Simulation summary

Task: estimate the optB88-vdW//r²SCAN+rVV10 result for the reaction MoCl5 → MoCl4* + Cl* at a full inhibitor layer of aniline (bound by aniline → C6H6N* + ½ H2; 2.0 per nm²), less one molecule per cell, on pristine Co(0001) (supercell area of 1.47 nm²) (remark: not checked against measurements; an unconfirmed saddle; its electronic state is in doubt).
Answer: activation barrier (from the adsorbed state) -0.11 eV

Q: What does rev-vdW-DF2 give for the band of the antisymmetric deformation of CH3 bonded to N (mixed with the umbrella of CH3 bonded to N; 8 modes per cell) at the reacting site after the step O-H* + SiMe2(NMe2)2 → O-SiMe(NMe2)2* + CH4 on a-SiO2 terminated by OH at an areal density of 4.1 nm⁻² (simulation cell of 1.5 nm²) (remark: not checked against measurements; one small patch, and a learned potential made the glass; the product may have lower forms)?
A: The infrared intensity (per cell, field normal to the surface) is 18 km/mol.

Q: What does r²SCAN on r²SCAN+rVV10 geometries give for a free-standing (010) slab of monoclinic (P21/c) ZrO2 with 6 cation layers (HCl coverage of 2 per 27 Å² on each side) (remark: not checked against measurements; sensitive to the arrangement of H)?
A: The magnitude of the difference between its faces' vacuum levels is 0.00 eV.

Task: estimate the BEEF-vdW on rev-vdW-DF2 geometries result for an ordered monolayer of the alcohol C8H18O (R-OH → RO* + ½ H2, R = octyl) on bare Ru(0001) (4.54 molecules per nm², 2 per cell) (remark: this kind of calculation missed its lab check; such changes were mostly too negative).
Answer: change in work function on coating -1.53 eV

Q: What does r²SCAN + one-dimensional multiphonon theory with HSE06 coupling give for substitutional As on the O site in monoclinic HfO2 (3-coordinate O site, mean O–Hf bond length 2.08 Å, spin-only moments 1 μB (charge +2) and 0 μB (charge +1), charge +1 in a higher-lying local minimum) (remark: it has rearranged away from the named sites; one charge is never the lowest (negative U); the host also self-traps holes; such values missed their lab check badly, and real capture can be far faster)?
A: The direct multiphonon capture cross-section at 300 K (hole capture at charge +1) is 1.3e-22 cm².

Task: estimate the LAK on r²SCAN geometries result for a Ga atom (bonded to 4 O at 1.82 to 1.88 Å) (the higher in coupling of 2 such) in amorphous InGaZnO4 (cooled at 3 K/ps) (defect-free, quenched sample 8) (remark: such values missed their lab check; a learned potential made the glass).
Answer: quadrupole coupling C_Q of ⁷¹Ga 17.1 MHz

Task: estimate the PBE0-D3(BJ)//ωB97X-D3(BJ) result for gaseous SiH2F (name: fluorosilyl radical) (remark: this method's mean absolute error is over its lab check's limit).
Answer: adiabatic electron affinity 1.38 eV

Task: estimate the r²SCAN-D4//ωB97X-D3(BJ) result for gaseous Mo(EtCp)(CO)⁺ (triplet, cation of: carbonyl(ethylcyclopentadienyl)molybdenum) (remark: the singlet is spin-contaminated, so the true gap may differ much).
Answer: electronic energy of the singlet relative to the triplet 0.36 eV

Q: What does PBEsol on r²SCAN geometries give for an extra Al atom in amorphous WO3 (Fermi level at mid-gap) (remark: not checked against measurements; a learned potential made the glass)?
A: The most stable charge state is 3 e.

Q: What does ωB97X-D3(BJ) give for gaseous TeCl(NMe2)⁻ (doublet, anion of: chloro(dimethylamido)tellurium)?
A: The zero-point energy is 2.224 eV.

Q: What does r²SCAN + Boltzmann transport with a constant mean free path give for hexagonal In2Bi (P6_3/mmc) (r2SCAN-optimized geometry) (remark: not checked against measurements; without dispersion, so weakly bound layers or chains may lie too far apart)?
A: The transverse orbital magnetoresistance Δρ/ρ (averaged over three axes, with field times mean free path at 100 T nm) is 4.1 %, the transverse orbital magnetoresistance Δρ/ρ (averaged over three axes, with field times mean free path at 1000 T nm) is 74 %, the longitudinal orbital magnetoresistance Δρ/ρ (averaged over three axes, with field times mean free path at 100 T nm) is 1.5 % and the longitudinal orbital magnetoresistance Δρ/ρ (averaged over three axes, with field times mean free path at 1000 T nm) is 23 %.

Task: estimate the r²SCAN+rVV10 result for ZnMe2 adsorbed on bare NiAl(110) (adsorbed without dissociation, 1.08/nm²) (remark: at best metastable, as a reacted form is lower in r2SCAN+rVV10).
Answer: net Bader charge on the adsorbate -0.23 e and work function change on adsorption -0.19 eV

Q: What does HSE06 on r²SCAN+rVV10 geometries give for polar orthorhombic (Pca21) HfO2 with Ce on 12.5% of the cation sites, with the dopants filling adjacent cation planes in turn, normal to the polar phase's c axis (stress-free, Hf28Ce4O64 cell, uniform polarization reversal with oxygen crossing the cation planes, through Pbcm) (remark: not checked against measurements)?
A: The switching barrier is 193.7 meV per formula unit.

Task: estimate the transition-state theory on optB88-vdW//r²SCAN+rVV10 result for the reaction Si-H* + HfCp2Cl2 → Si-Hf(C5H5)Cl2* + CpH (HfCp2Cl2 = dichlorobis(cyclopentadienyl)hafnium) on Si(100)-(2×1), with one H on each dimer atom (1.18 nm² cell, gas at 10 Pa) (remark: r2SCAN+rVV10 missed its lab check on sticking probabilities; with estimated vibrations).
Answer: log10 of the net rate per site in s⁻¹, ignoring competing reactions (150 °C) -18.3, log10 of the net rate per site in s⁻¹, ignoring competing reactions (250 °C) -15.1, log10 of the net rate per site in s⁻¹, ignoring competing reactions (350 °C) -12.9 and log10 of the net rate per site in s⁻¹, ignoring competing reactions (450 °C) -11.3

Q: What does DD-RSH-CAM give for substitutional In on the Si site in α-Si3N4 (Wyckoff 6c, CN = 4 (N), d_avg = 1.74 Å) (remark: the carriers may be the host's own; a charge may not be stable; this method missed its lab check)?
A: The transition level above valence band (-1/-3) is 6.51 eV and the transition level below conduction band (-1/-3) is 0.74 eV.

Q: What does RPBE give for an In-vacancy complex in Al (minimum-energy geometry along the jump path) (remark: the same calculation in PBEsol missed its lab check)?
A: The lowest principal value of the elastic dipole (positive if it expands the crystal) is 1.2 eV, the middle principal value of the elastic dipole (positive if it expands the crystal) is 3.2 eV and the highest principal value of the elastic dipole (positive if it expands the crystal) is 3.4 eV.

Q: What does LAK on r²SCAN geometries give for an O atom (bonded to 4 In; 2.90 Å from the defect) at interstitial H (charge -1; as H on metal; nearest metals Ga at 1.5 Å, In at 2.3 Å, In at 2.5 Å, In at 3.3 Å and Ga at 3.4 Å) in amorphous In-Ga oxide (In:Ga = 3:1) (remark: such values missed their lab check; a learned potential made the glass; usually not the lowest form at this charge; includes a lasting rearrangement of the glass)?
A: The quadrupole coupling C_Q of ¹⁷O is 1.96 MHz.

Q: What does PBEsol on HSE06 geometries give for a native C interstitial paired with substitutional B on the Si site in 4H-SiC (4H polytype, charge 0, spin 1/2, on the hexagonal site of Si, about Cs symmetry, nucleus: Si with 4 C at 1.86 to 1.89 Å, 2.65 Å from the atom with the most spin, mean of 2 alike) (remark: the isotropic part lacks core polarization)?
A: The isotropic ²⁹Si hyperfine coupling a is -71.6 MHz and the axial ²⁹Si hyperfine coupling b (A∥ = a + 2b) is -3.03 MHz.

Task: estimate the r²SCAN+rVV10 result for an unsupported (001) slab of rutile TiO2 (space group P42/mnm) containing 10 cation layers (-2% in-plane biaxial strain, unpassivated) (remark: not checked against measurements).
Answer: mean bond length of O bound to 2 cations (at the face with the higher vacuum level) 1.85 Å and mean Bader charge of O bound to 2 cations (at the face with the higher vacuum level) -1.13 e

Q: What does r²SCAN + Boltzmann transport with a constant mean free path give for cubic LiNi2Sn (Fm-3m) (r2SCAN-optimized geometry) (remark: this method missed its lab check; the lattice has imaginary phonons at 295 K in one or more functionals; the bands' parts of the mean Hall coefficient nearly cancel, so unequal scattering could change even its sign)?
A: The ordinary weak-field Hall coefficient at 295 K (negative if electron-like) is 0.100 ×10⁻¹⁰ m³/C.

Task: estimate the scalar-relativistic PBE0 result for a pair of neutral Cu and Re atoms in vacuum (lowest electronic state found, relative to the separated-atom limit) (remark: not checked against measurements).
Answer: interaction energy (0.35 Å apart) 7668.0 eV, interaction energy (0.4 Å apart) 5169.3 eV, interaction energy (0.45 Å apart) 3612.7 eV, interaction energy (0.5 Å apart) 2592.7 eV, interaction energy (0.6 Å apart) 1380.1 eV and interaction energy (0.7 Å apart) 745.3 eV

Q: What does ωB97M-V//r²SCAN+rVV10 give for the etch reaction 1/2 In2O3(s) + 3 HCl(g) + 2 pyridine(g) → InCl3(py)2(g) + 1.5 H2O(g) (py = pyridine) of bulk In2O3 crystal (Ia-3) (remark: only r2SCAN+rVV10 has a lab check's verdict)?
A: The overall reaction energy per atom removed is -2.49 eV.

Task: estimate the r2SCAN result for an O atom (bonded to 3 Zn; 1.78 Å from the defect) at interstitial H (charge -1; as a hydroxyl; nearest metals Zn at 2.4 Å, Zn at 2.4 Å, Zn at 2.6 Å, Zn at 2.6 Å and Zn at 2.7 Å) in amorphous Ga-Zn oxide (Ga:Zn = 1:5) (remark: not checked against measurements; a learned potential made the glass; metals trap two of the electrons, and in HSE06 such forms are almost never as stable as charge +1; includes a lasting rearrangement of the glass; without the cell's charged background, about 0.2 eV higher per unit of positive charge; with the core hole its sign may differ).
Answer: initial-state O 1s binding-energy shift (relative to its element's mean in the defect-free film) -0.77 eV and initial-state O 1s binding-energy shift (relative to the same atom without the defect) -0.05 eV

Task: estimate the RPBE//rev-vdW-DF2 result for the reaction Co(Me-amd)2(g) + 2 SiH3N(CH3)2(g) → CoSi2(s) + HMe-amd(g) + CH3NCNCH3(g) + 2 HN(CH3)2(g) + 1/2 C2H4(g) + 2 H2(g) (HMe-amd: N,N'-dimethylacetamidine, Me-amd: N,N'-dimethylacetamidinate) (remark: this method missed its lab check, putting depositions too far uphill).
Answer: electronic reaction energy -1.13 eV, reaction free energy with each gas at 1 bar (200 °C) -3.17 eV, reaction free energy with each gas at 1 bar (300 °C) -3.59 eV and reaction free energy with each gas at 1 bar (400 °C) -4.00 eV